DFT results

When BaPd$_{2}$Bi (Pmmn) is calculated with G0W0@r²SCAN, the inelastic lifetime τ of 2 eV electrons in the G0W0 approximation is 6.0 fs, the G0W0 electron inelastic mean free path at 2 eV is 2.6 nm, the G0W0 electron inelastic mean free path at 5 eV is 0.9 nm, the inelastic lifetime τ of 2 eV holes in the G0W0 approximation is 6.0 fs and the inelastic mean free path (IMFP) of 2 eV holes from G₀W₀ is 0.8 nm. When BaGa (R$\bar{3}$m) is calculated with G0W0@r²SCAN, the inelastic lifetime τ of 2 eV electrons in the G0W0 approximation is 2.28 fs, the G0W0 electron inelastic mean free path at 2 eV is 1.0 nm, the G0W0 electron inelastic mean free path at 5 eV is 0.5 nm, the inelastic lifetime τ of 2 eV holes in the G0W0 approximation is 1.7 fs and the inelastic mean free path (IMFP) of 2 eV holes from G₀W₀ is 0.9 nm.